{"compound": "RhSi", "space_group": "Pnma", "system": "I migration by the interstitial mechanism, at rest I takes a site of Si and pushes that atom out", "method": "PBEsol on rescaled r2SCAN geometries", "remark": "not checked against measurements; the lowest interstitial has a host atom off its site, which may take a high barrier to reach; the small cell strains the interstitial, raising its energy; the small cell strains the saddle, raising its energy; a lower path may have been missed", "diffusion barrier in the (100) plane without zero-point correction [eV]": 2.68, "activation energy for migration in the (100) plane including r2SCAN zero-point energy [eV]": 2.67}